Formula	Space group	Method	Minimum Cu–Cu interatomic distance [Å]	Shortest Rh–Cu bond length [Å]	Shortest Rh–Zn bond length [Å]
RhCu₂Zn	I-4m2, No. 119	r²SCAN	2.56	2.56	2.56